{"compound": "ZnBe₃Se₄", "space_group": "#215", "method": "an independent-particle absorption spectrum (r2SCAN+rVV10, shifted to HSE06's gap)", "remark": "0.49 eV above the gap", "photon energy at α = 1 × 10⁴ cm⁻¹ [eV]": 4.03}
{"compound": "wurtzite-stannite copper zinc silicon selenide", "method": "r2SCAN+rVV10 with independent particles and HSE06's gap, where absorption reaches 1 per μm", "photon energy at α = 1 × 10⁴ cm⁻¹ [eV]": 1.96}
{"compound": "SrCu₂O₂", "space_group": "#141", "method": "r2SCAN+rVV10 with independent particles and HSE06's gap, where absorption reaches 1 per μm", "photon energy at α = 1 × 10⁴ cm⁻¹ [eV]": 3.13}
{"compound": "MgGa₂GeN₄", "space_group": "#121", "method": "an independent-particle absorption spectrum (r2SCAN, shifted to G0W0's gap)", "photon energy at α = 1 × 10⁴ cm⁻¹ [eV]": 3.85, "theoretical offset of the absorption edge above E_g [eV]": 0.04, "Δn at 589 nm": 0.018, "real refractive index (589 nm)": 2.20}
{"compound": "Cu₂SiTe₃", "space_group": "#9", "method": "r2SCAN+rVV10 with independent particles and HSE06's gap, where absorption reaches 1 per μm", "remark": "by direct transitions alone, 0.18 eV above the indirect gap", "photon energy at α = 1 × 10⁴ cm⁻¹ [eV]": 1.06}
{"compound": "YSb3Te6", "space_group": "R3m", "method": "r2SCAN+D4 with independent particles and HSE06's gap, where absorption reaches 1 per μm", "photon energy at α = 1 × 10⁴ cm⁻¹ [eV]": 0.82}
{"compound": "TiSnO₄", "space_group": "#65", "method": "r2SCAN with independent particles and HSE06's gap, where absorption reaches 1 per μm", "remark": "0.70 eV above the gap", "photon energy at α = 1 × 10⁴ cm⁻¹ [eV]": 4.11}
{"compound": "Rb₂BaCr₂O₈", "space_group": "#166", "method": "r2SCAN+U with independent particles and r2SCAN+U's gap, where absorption reaches 1 per μm", "remark": "by direct transitions alone, 0.17 eV above the indirect gap", "photon energy at α = 1 × 10⁴ cm⁻¹ [eV]": 3.49}